First-principles data

hydrogen-terminated Si(001)-2×1 surface, in-plane strain +1.5% (positive = tensile), neutral N atom on Si's site, 2.44 nm² surface cell by RPBE//r2SCAN+rVV10 (remark: r2SCAN+rVV10 missed its lab check; includes a rearrangement of the surface) → E_seg(9→1), top layer, negative = favourable -0.90 eV, third-layer segregation energy between the dimer rows, referenced to the ninth layer, negative if favourable 0.23 eV, E(layer 3, under a dimer row) − E(layer 9) -0.52 eV, energy of the atom in the fourth layer between the dimer rows relative to the ninth layer 0.18 eV, ΔE_seg (L9 → L4, sub-dimer-row site), <0 favourable -0.24 eV, segregation energy to the 6th atomic layer from the 9th (negative = energetically favored) 0.01 eV
2×1-reconstructed, hydrogen-passivated silicon (001) surface under −3.0% epitaxial strain, neutral S atom on Si's site, 2.22 nm² supercell by RPBE//r2SCAN+rVV10 (remark: r2SCAN+rVV10 missed its lab check; a carrier lies partly on the slab's underside; includes a rearrangement of the surface) → segregation energy from the ninth atomic layer to the top atomic layer (negative if favourable) -0.44 eV, E(layer 2) − E(layer 9), negative if favorable -0.31 eV, ΔE_seg, 9th-to-3rd-layer under-row site, negative = favorable -0.44 eV
bromine-terminated Si(001)-2×1 surface, neutral In atom on Si's site, 2.36 nm² surface cell by RPBE//r2SCAN+rVV10 (remark: r2SCAN+rVV10 missed its lab check) → E_seg(9→1), top layer, negative = favourable -0.79 eV, layer-9-to-layer-2 segregation energy, negative values favour segregation -0.22 eV, third-layer segregation energy between the dimer rows, referenced to the ninth layer, negative if favourable -0.34 eV, E(layer 3, under a dimer row) − E(layer 9) 0.03 eV, energy of the atom in the fourth layer between the dimer rows relative to the ninth layer -0.29 eV, ΔE_seg (L9 → L4, sub-dimer-row site), <0 favourable 0.12 eV
unterminated diamond(001) surface in its 2×1 reconstruction, neutral N atom on C's site, 1.01 nm² surface cell by HSE06-D3(BJ)//r2SCAN+rVV10 (remark: r2SCAN+rVV10 missed its lab check; a carrier lies partly on the slab's underside; includes a rearrangement of the surface; its electronic state is in doubt; the reference's carrier lies at the surface, so it depends on that one's depth) → E_seg(9→1), top layer, negative = favourable -4.10 eV, layer-9-to-layer-2 segregation energy, negative values favour segregation -1.43 eV, third-layer segregation energy between the dimer rows, referenced to the ninth layer, negative if favourable -0.52 eV, energy of the atom in the fourth layer between the dimer rows relative to the ninth layer -0.53 eV, ΔE_seg (L9 → L4, sub-dimer-row site), <0 favourable -1.21 eV, segregation energy to the 6th atomic layer from the 9th (negative = energetically favored) -0.37 eV
H-terminated diamond(001)-(2×1), neutral Si atom on C's site, 1.01 nm² surface cell by HSE06-D3(BJ)//r2SCAN+rVV10 (remark: r2SCAN+rVV10 missed its lab check) → E_seg(9→1), top layer, negative = favourable -2.94 eV, layer-9-to-layer-2 segregation energy, negative values favour segregation -1.94 eV, third-layer segregation energy between the dimer rows, referenced to the ninth layer, negative if favourable -1.85 eV, E(layer 3, under a dimer row) − E(layer 9) 0.31 eV, energy of the atom in the fourth layer between the dimer rows relative to the ninth layer -1.07 eV, ΔE_seg (L9 → L4, sub-dimer-row site), <0 favourable 0.84 eV
clean Si(001)-(2×1) surface, ε_xx = ε_yy = −3.0%, neutral Pb atom on Si's site, 2.22 nm² surface cell by RPBE//r2SCAN+rVV10 (remark: r2SCAN+rVV10 missed its lab check) → E_seg(9→1), top layer, negative = favourable -2.12 eV, layer-9-to-layer-2 segregation energy, negative values favour segregation -0.78 eV, third-layer segregation energy between the dimer rows, referenced to the ninth layer, negative if favourable -0.44 eV, E(layer 3, under a dimer row) − E(layer 9) -0.38 eV, energy of the atom in the fourth layer between the dimer rows relative to the ninth layer -0.33 eV, ΔE_seg (L9 → L4, sub-dimer-row site), <0 favourable -0.02 eV
H-covered Si(001)-2×1, strained by −1.5% in its plane, neutral Bi atom on Si's site, 2.29 nm² cell by RPBE//r2SCAN+rVV10 (remark: r2SCAN+rVV10 missed its lab check; the dopant has lost some of that site's bonds) → E_seg(9→1), top layer, negative = favourable -0.24 eV
H-terminated diamond(001)-(2×1), neutral Sn atom on C's site, 1.01 nm² surface cell by ωB97M-V//r2SCAN+rVV10 (remark: r2SCAN+rVV10 missed its lab check; includes a rearrangement of the surface) → E_seg(9→1), top layer, negative = favourable -9.64 eV, layer-9-to-layer-2 segregation energy, negative values favour segregation -6.41 eV, third-layer segregation energy between the dimer rows, referenced to the ninth layer, negative if favourable -3.90 eV, E(layer 3, under a dimer row) − E(layer 9) -0.49 eV, energy of the atom in the fourth layer between the dimer rows relative to the ninth layer -2.33 eV, ΔE_seg (L9 → L4, sub-dimer-row site), <0 favourable 1.36 eV